Computed values

NiPd$_3$Se$_8$ [#12], two-dimensional (2D) nanosheet, 1-layer
functional: r²SCAN+D3(BJ)
cleavage energy E$_{cl}$: 0.57 J m-2

PtSSe [#166], two-dimensional (2D) nanosheet, 4 layers thick
functional: optB88-vdW
cleavage energy E$_{cl}$: 0.57 J m-2

Sn$_2$Te$_3$ [#62], two-dimensional (2D) nanosheet, 1-layer
functional: r²SCAN+rVV10
cleavage energy E$_{cl}$: 0.40 J m-2

In2TeSe [P-3m1], sheet, 2 layers
functional: r²SCAN+D3(BJ)
cleavage energy E$_{cl}$: 0.25 J m-2

NbW3S8 [Pm], sheet, 2 layers
functional: rVV10
cleavage energy E$_{cl}$: 0.51 J m-2

O$_3$Sn$_2$Zn [#31], two-dimensional (2D) nanosheet, 2 layers thick
functional: MACE-MPA-0+D3(BJ) (machine-learned potential)
cleavage energy E$_{cl}$: 0.37 J m-2

InSe$_2$ [#12], two-dimensional (2D) nanosheet, 2 layers thick
functional: r²SCAN+D3(BJ)
cleavage energy E$_{cl}$: 0.31 J m-2

ReSTe [#2], two-dimensional (2D) nanosheet, 3 layers thick
functional: rVV10
cleavage energy E$_{cl}$: 0.48 J m-2

InSiS3 [C2/m], sheet, 1 layer
functional: r²SCAN+D3(BJ)
cleavage energy E$_{cl}$: 0.29 J m-2

Pt$_3$S$_4$SeTe [#146], two-dimensional (2D) nanosheet, 1-layer
functional: rVV10
cleavage energy E$_{cl}$: 0.53 J m-2

ordered SnPtS$_{0.5}$Se$_{3.5}$ [#8], two-dimensional (2D) nanosheet, 2 layers thick
functional: r²SCAN+rVV10
cleavage energy E$_{cl}$: 0.35 J m-2

Cl$_2$Sn [#12], two-dimensional (2D) nanosheet, 1-layer
functional: rVV10
cleavage energy E$_{cl}$: 0.35 J m-2